Simulation summary

Sc$_5$Sb$_4$S (I4/mmm, #139)
functional: DFT-PBEsol
formation energy per atom: -1.15 eV/atom

In$_3$Pt$_2$ (P$\bar{3}$m1, #164), tantalum substitutional on indium (6-fold site), 1 in 18
functional: DFT-r2SCAN
cell parameter a: 4.561 Å
c: 5.574 Å
avg. dopant–NN distance (6 neighbors): 2.682 Å
relative change in volume per atom: -0.195 %

AlCu$_4$Sr$_2$Ge$_3$ (P$\bar{4}$m2, #115), neutral germanium vacancy defect (4-fold site), 30-atom cell
functional: DFT-HSE06
density of states N(E) averaged over approximately E$_F$ ± 0.4 eV: 0.387 states/eV per atom

GaS$_2$ (P$\bar{1}$, #2), atomically thin sheet, 1 layer
functional: rSCAN
E$_{vac}$ − E$_{CBM}$: 3.76 eV

PdScP (Pnma, #62)
functional: DFT-PBEsol
formation energy per atom: -1.34 eV/atom

Ru3Ge7 (Im-3m), neutral Ge vacancy (4-fold site), 40-atom cell
functional: DFT-r2SCAN
average outward relaxation of the first-neighbor shell around the defect: 0.056 Å
largest atomic shift in the host crystal: 0.119 Å

Ti$_4$C (R$\bar{3}$m, #166), (10$\bar{1}$1)-oriented surface, 5.1 Å film
functional: DFT-PBEsol
calculated bandgap energy: 0.00 eV

YSeO$_3$F (P2$_1$/m, #11), (010)-oriented surface, 14.0 Å film
functional: r2SCAN+D3(BJ)-ATM
E$_{vac}$ − E$_{CBM}$: 2.47 eV

InHf$_5$ (P4/mmm, #123)
functional: DFT-PBEsol
B$_0$: 105 GPa

Al$_2$Co$_3$Mo (P4/mmm, #123), (101)-oriented surface, 10.5 Å film
functional: v2-sregTM
calculated bandgap energy: 0.00 eV

AuMnO$_3$ (P2$_1$/m, #11), (100)-oriented surface, 4.4 Å film
functional: DFT-r2SCAN
remark: not the ground state
E$_{vac}$ − E$_{CBM}$: 5.26 eV

silver gallium telluride (I$\bar{4}$2d, #122)
functional: DFT-HSE06
calculated largest energy gap near the Fermi level: 1.203 eV
calculated electronic gap between occupied and empty levels: 1.203 eV
measured: band gap = 1.32 eV (chalcopyrite, direct)

Ruddlesden–Popper V$_2$Sr$_3$O$_7$, bromine substitutional on oxygen (site 2 of 3), 1 in 28
functional: DFT-r2SCAN
remark: doubtful: the cells may be in different spin or electronic states, so their differences needn't come from the stated change
density of states N(E) averaged over approximately E$_F$ ± 0.4 eV: 0.210 states/eV per atom

ZnCuHf (P$\bar{6}$2m, #189), (10$\bar{1}$0)-oriented surface, 11.7 Å film
functional: DFT-HSE06
calculated bandgap energy: 0.00 eV

palladium silicide (P31m, #157), rhodium substitutional on palladium (4-fold site), 1 in 18
functional: MACE-MPA-0 (machine-learned potential)
ΔE$_{sub}$: -0.12 eV

VCa$_2$O$_4$, thin (010)-oriented layer, about 14 Å thick (on the ordered crystal's own axes), with Pb for the outermost Ca
functional: DFT-HSE06
remark: doubtful
calculated bandgap energy: 1.63 eV

In$_2$AuTi (P4/mmm, #123), neutral titanium vacancy defect, 32-atom cell
functional: DFT-r2SCAN
density of states N(E) averaged over approximately E$_F$ ± 0.4 eV: 0.531 states/eV per atom

Hf2TiVO8 (Pmmm), neutral Ti-on-Hf antisite (site 2 of 2), 36-atom cell
functional: HSE12s
calculated electronic gap between occupied and empty levels: 3.045 eV
cell spin magnetic moment: 3 μB
largest on-site spin moment: 0.921 μB

Sc$_6$As$_3$PS$_2$ (P$\bar{1}$, #2)
functional: DFT-r2SCAN
density of states N(E) averaged over approximately E$_F$ ± 0.4 eV: 0.297 states/eV per atom

W$_4$Nb (C2/m, #12), (100)-oriented surface, 13.0 Å film
functional: HSE03
calculated bandgap energy: 0.00 eV

potassium cuprate(III), thin (100)-oriented layer, about 9 Å thick, with Na for the outermost K
functional: DFT-r2SCAN
E$_{vac}$ − E$_{CBM}$: 4.12 eV

Sr2NiZn3Ga4 (C222), Pb substituting for Ga (site 1 of 3), 1 in 12
functional: PET-OMAD-S (machine-learned potential)
ΔE$_{sub}$: 0.46 eV

Cs2ZnF5 (P4/mmm), neutral Cs vacancy, 32-atom cell, from the pure elements
functional: PET-OMAD-S (machine-learned potential)
formation energy: 6.29 eV

HfAs (R3m, #160), zirconium substitutional on hafnium (site 2 of 2), 1 in 14
functional: SOGGA
density of states N(E) averaged over approximately E$_F$ ± 0.4 eV: 0.272 states/eV per atom

TlThTe$_2$Br (P2$_1$/m, #11), (100)-oriented surface, 9.1 Å film
functional: r2SCAN+SOC
calculated lowest direct bandgap: 1.767 eV

Cs$_3$H$_2$F (Immm, #71), (001)-oriented surface, 6.5 Å film
functional: r2SCAN+D3(BJ)-ATM
E$_{vac}$ − E$_{CBM}$: 0.59 eV

Pb2HgSnTe2Se2 (P2/m)
functional: SCAN
density of states N(E) averaged over approximately E$_F$ ± 0.4 eV: 0.251 states/eV per atom

Zn$_2$SrRb$_2$SeS$_3$ (Cm, #8)
functional: revTPSS
remark: doubtful: it includes the strain energy of another functional's geometry
excess enthalpy over a mechanical mixture of C2/m Rb$_2$SrZn$_2$S$_4$ and C2/m Rb$_2$SrZn$_2$Se$_4$: -2.743 meV per atom

ZnCu$_6$ (R$\bar{3}$, #148), (10$\bar{1}$1)-oriented surface, 4.2 Å film
functional: DFT-r2SCAN
E$_{vac}$ − E$_F$: 4.22 eV

NbTaLu$_2$O$_8$ (P2, #3), neutral lutetium vacancy defect (site 2 of 2), 24-atom cell
functional: DFT-PBEsol
cell spin magnetic moment: 2.996 μB
largest on-site spin moment: 0.484 μB

MnAlF5 (Cmcm), Li substituting for Mn, 1 in 6
functional: r2SCAN+rVV10
remark: doubtful: it includes the strain energy of another functional's geometry
ΔE$_{sub}$: 0.20 eV

NbTa$_5$Hf$_2$C$_6$ (R3m, #160), middle pair
functional: DFT-PBEsol
density of states N(E) averaged over approximately E$_F$ ± 0.4 eV: 0.430 states/eV per atom
pair interaction energy E$_{int}$ (negative values indicate attraction): 0.072 eV